DFT results

When Ga3AuSc4 [Pmm2, No. 25] is calculated with r²SCAN, the shortest Ga–Ga bond length is 2.64 Å, the nearest-neighbour bond length d(Au–Ga) is 2.72 Å, the nearest-neighbour bond length d(Sc–Ga) is 2.81 Å and the nearest-neighbour bond length d(Sc–Au) is 2.82 Å.

We ran r²SCAN on NiIr4 [I4/m] and found that its shortest Ir–Ir bond length is 2.66 Å and its nearest-neighbour bond length d(Ni–Ir) is 2.67 Å.